DFT results

| Compound | Space group | Theory | Result |
|---|---|---|---|
| K4CsF5 | C2/m | r²SCAN | average bond length from K to its 6 closest atoms 2.697 Å |
| Na2K2CsH5 | C2/m | r²SCAN | average bond length from K to its 6 closest atoms 2.755 Å; average bond length from Na to its 6 closest atoms 2.683 Å |
| NaK2H2F | Cm | r²SCAN | average bond length from K to its 6 closest atoms 2.685 Å; average bond length from Na to its 6 closest atoms 2.567 Å |
| SnCaK2O4 | P2/m | r²SCAN | average bond length from K to its 6 closest atoms 2.740 Å |
| Tl2K3RbI6 | C2 | r²SCAN | average bond length from K to its 6 closest atoms 3.550 Å; average bond length from Rb to its 6 closest atoms 3.638 Å |
| Co3KCs2Se6 | C2/m | HSE06 | average bond length from K to its 6 closest atoms 3.393 Å; average bond length from Cs to its 6 closest atoms 3.428 Å |
| NaK2N9 | C2/m | PBEsol | average bond length from K to its 6 closest atoms 2.816 Å; average bond length from Na to its 6 closest atoms 2.545 Å |
| Cs2RbK3At6 | Cm | HSE06 | average bond length from K to its 6 closest atoms 3.707 Å; average bond length from Rb to its 6 closest atoms 3.791 Å |
| Na2KN9 | C2/m | PBEsol | average bond length from K to its 6 closest atoms 2.803 Å; average bond length from Na to its 6 closest atoms 2.522 Å |